Computed values

formula & symmetry & functional & remark & energy of mixing ΔE_mix (reference states: PtS and PdS, both in space group P42/mmc) [meV atom⁻¹] \\
\hline
PdPtS2 & I4122 & LDA & doubtful: it includes the strain energy of another functional's geometry & -0.443 \\
PdPt₃S₄ & Fmmm & LDA & doubtful: it includes the strain energy of another functional's geometry & -0.152 \\